Calculated properties

formula  space group  case  method  remark  result  measured
wolframite-type gallium orthotantalate  -  +1.2% biaxial strain in the (001) plane  DFT (r2SCAN)  -  lowest ω_opt(Γ) (< 0 if imaginary) 113.2 cm-1  -
monoclinic Pb5SnTe6  #12  +1.5% biaxial strain in the (100) plane  DFT (PBEsol)  without LO-TO splitting  top zone-centre optical mode 105 cm-1  -
rhombohedral Mg3ZnSe2Te2  #160  on the lattice of Cd3ZnSe2Te2  DFT (r2SCAN)  without LO-TO splitting  top zone-centre optical mode 296 cm-1  -
orthorhombic MgScPt  #63  -  DFT (r2SCAN)  -  largest Pt–ligand distance in the first coordination shell 2.928 Å  -
tetragonal ordered AlAs0.6Sb0.4  #119  -  DFT (PBEsol)  -  hole effective mass (harmonic mean over directions) 0.215 m_0; shear modulus (VRH average) 34.20 GPa; isotropic Young's modulus in the Voigt–Reuss–Hill (VRH) scheme 87.02 GPa; elastic stiffness constant C11 116.8 GPa; elastic stiffness constant C12 27.29 GPa  -
Cd2YSi2  I4/mmm  -  DFT (PBEsol)  -  ρλ product along [001] 11.43 10⁻¹⁶ Ω m²  -
cubic LiYAuAl  #216  -  DFT (r2SCAN)  -  isotropic average of the lattice thermal conductivity tensor at 300 K 3.798 W/(m·K); average lattice thermal conductivity of the isotopically pure crystal at 300 K 3.815 W/(m·K)  -
rhombohedral GeBi2Te4  #166  -  DD-RSH-CAM  -  computed minimum vertical band gap 0.815 eV  band gap = 0.18 eV